First-principles data

| Crystal | System | Method | Remark | B 1s core-level binding energy relative to EF (calibrated against one experimental peak) [eV] |
|---|---|---|---|---|
| bare Co(0001) | B atom (in B2H5; bonded to 4 H and B) of the adsorbed product of the step B2H6 → H* + B2H5* (B2H6 dissociates at its B-H bond), coverage 1.19 per nm² | r2SCAN ΔSCF on r2SCAN+rVV10 geometries | its lab check passed, but had no case like this; the product may have lower forms | 188.61 |